Bi<sub>2</sub>InTi<sub>5</sub> [I4/mcm] by r²SCAN → DOS at E<sub>F</sub> with SOC 0.83 per eV per atom
Al<sub>5</sub>Ru [I4/mcm] by r²SCAN → absorptive part of the interband relative permittivity at 0.5 eV 48, absorptive part of the interband relative permittivity at 0.75 eV 26, absorptive part of the interband relative permittivity at 1 eV 19, absorptive part of the interband relative permittivity at 1.25 eV 23, absorptive part of the interband relative permittivity at 1.5 eV 20, absorptive part of the interband relative permittivity at 2 eV 21
K3AgCr2O8 [P-3m1] by r²SCAN → average QTAIM atomic volume of K 19.0 Å^3, average QTAIM atomic volume of Ag 17.1 Å^3, average QTAIM atomic volume of Cr 7.2 Å^3, average QTAIM atomic volume of O 16.5 Å^3
SnBi<sub>2</sub>Te<sub>4</sub> [R-3m] by r2SCAN+rVV10 → electric field gradient (EFG) V<sub>zz</sub> at bismuth nuclei 1.08 ×10²¹ V/m², η<sub>Q</sub>(Bi) 0.00, size of the Bi NMR quadrupolar coupling C<sub>Q</sub> 11.0 MHz, maximum bismuth nuclear quadrupole resonance (NQR) frequency 1.84 MHz, electric field gradient (EFG) V<sub>zz</sub> at tin nuclei 0.58 ×10²¹ V/m², η<sub>Q</sub>(Sn) 0.00